DFT results

Formula, Symmetry, System, Method, Remark, Result
tetragonal Al1 Cu1 Te4 Zn2, I-42m, "Pb substitutional on Al (Pb_Al), 1 in 5", DFT (r2SCAN), -, substitution energy 1.54 eV
marrite (AgPbAsS3), -, "(001) slab, 10.8 Å film", hybrid DFT (HSE06), -, valence band maximum below the vacuum level 5.94 eV
monoclinic Cu2 Ni3 Sn2, Cm, "(010) slab, 3.9 Å film", HISS, doubtful: it includes the strain energy of another functional's geometry, E_surf 1.17 J/m²
rhombohedral Bi2 La1 Y1, R-3m, "(11-20) slab, 6.8 Å film", TM, -, E_vac − EF 3.62 eV
tetragonal Ge1 Ni1 Zr4, I422, "Sn substitutional on Ge (Sn_Ge), 1 in 4", r2SCAN+SOC, doubtful: it includes the strain energy of another functional's geometry, substitution energy 1.18 eV
monoclinic ordered Al1.5Ga0.5GeO5, Cm, -, DFT-PBEsol, -, enthalpy of formation -2.41 eV/atom
Sr3Pd6Sn3AsP2, Fmm2, -, DFT-PBEsol, -, average volume per atom 20.5 Å³/atom
Ga6AsP5, R3, -, DFT (r2SCAN), -, median optical transition energy E_med 4.710 eV
rhombohedral ordered PbSnSe0.5Te1.5, R-3m, "(10-10) slab, 5.1 Å film", DFT-PBEsol, -, E_surf 0.29 J/m²
monoclinic Mo3 Ta4, C2/m, -, EAM (force field), -, average volume per atom 16.9 Å³/atom
monoclinic Ge8 Si3 Sn3, Cm, -, DFT (LDA), -, electronic density of states near the Fermi level (within about 0.4 eV) 0.077 states/eV per atom
HfZr3Ti4N4, Pm, "neutral Zr interstitial, 24-atom cell, from the pure elements", WC, doubtful: it includes the strain energy of another functional's geometry, energy of formation 4.33 eV
tetragonal Cr3 Hf1 N7 Ti3, I4mm, -, DFT (r2SCAN), not the ground state, enthalpy of formation -1.43 eV/atom
hexagonal Ge3 N1 Zr5, P63/mcm, "B substitutional on N (B_N), 1 in 4", hybrid DFT (HSE06), -, substitution energy 2.63 eV
tetragonal ordered In0.5Al0.5P0.5As0.5, P-4m2, "neutral antisite As on the P sublattice (As_P), 32-atom cell", DD-r2SCANH, -, calculated largest eigenvalue gap in the neighborhood of the Fermi level 2.167 eV; calculated HOMO-LUMO gap 2.167 eV
Ga4 Ir2 Sc3, -, "slab cut parallel to the (001) plane, about 14 Å thick (on the ordered crystal's own axes), with Al for the outermost Ga", rev-vdW-DF2, -, electronic density of states near the Fermi level (within about 0.2 eV) 0.569 states/eV per atom
monoclinic Au5 Ga2 Zn2, C2/m, "(100) slab, 13.8 Å film", hybrid DFT (HSE06), -, E_vac − EF 4.43 eV
monoclinic Al2 Ba2 Zn1, C2/m, "Hg substitutional on Zn (Hg_Zn), 1 in 7", optB88-vdW, doubtful: it includes the strain energy of another functional's geometry, substitution energy -0.85 eV
cubic Mo1 V1, Pm-3m, "(110) slab, 6.4 Å film", vdW-DF3-opt2, -, calculated energy band gap 0.00 eV
tetragonal ordered Ca2Ir2GaSi0.5Ge0.5, I4mm, -, r2SCAN+SOC, -, enthalpy of formation -0.74 eV/atom
hexagonal Sn6 V6 Y1, P6/mmm, -, OFR2, -, electronic density of states near the Fermi level (within about 0.4 eV) 0.614 states/eV per atom
orthorhombic Mo2 Nb1 W1, Immm, "(010) slab, 9.0 Å film", HISS, -, calculated energy band gap 0.00 eV
trigonal Cu2 Ga2 Mg1 Sc1, P-3m1, -, DFT (LDA), -, electronic density of states near the Fermi level (within about 0.2 eV) 0.447 states/eV per atom
Cu4Ge2Te3Se3, P1, -, HLE16, -, strong-absorption onset (α = 10 μm⁻¹) 1.045 eV; reflectance at 589 nm 31.53 %; real refractive index (589 nm) 2.935; imaginary part of the refractive index at 589 nm 1.289; real refractive index (193 nm) 1.928; imaginary part of the refractive index at 193 nm 1.524